DFT results

crystal & space group & method & result \\
\hline
monoclinic C₄₀H₁₆Br₂N₈O₂ & C2 & r²SCAN+rVV10 & hole effective mass along [001] 25 m_0; hole effective mass along the b axis 33 m_0 \\
monoclinic Br5 C1 La3 & C2/c & r²SCAN+rVV10 & hole effective mass at 6° from the a axis 5.7 m_0; hole effective mass along the b axis 10 m_0; m_h* (6° from c*) 24 m_0 \\